compound, space group, system, theory, "nearest-neighbour V–Sb distance, charge state 0 [Å]", "Δr(V) from the lattice site, q = 0 [Å]", "nearest-neighbour V–Sb distance, charge state -1 [Å]", "Δr(V) from the lattice site, q = -1 [Å]"
zinc-blende GaSb, F-43m, "vanadium (V, which isn't a vacancy) on Ga's site", r2SCAN+rVV10, 2.66, 0.14, 2.65, 0.09